Computed values

Compound & System & Functional & Remark & Mean cation Bader charge in cation plane 1 [e] & Mean cation Bader charge in cation plane 2 [e] & Mean cation Bader charge in cation plane 3 [e] & Mean cation Bader charge in cation plane 4 [e] & Mean cation Bader charge in cation plane 5 [e] & Mean cation Bader charge in cation plane 6 [e] \\
\hline
Mo(110)/w-Al$_{0.67}$Sc$_{0.33}$N(0001)/Mo(110) capacitor in short circuit & 8 cation planes thick, ordered alloy with zigzag chains of the rarer cation, bcc Mo strained to fit the film, abrupt single-domain model, polarized from bottom to top, with one N vacancy in the layer of cation plane 4 from the bottom, one per 83 Å², neutral cell, planes counted from the interface that the polarization points away from & r2SCAN+rVV10 & not checked against measurements & 2.18 & 2.23 & 2.22 & 2.06 & 2.22 & 2.22 \\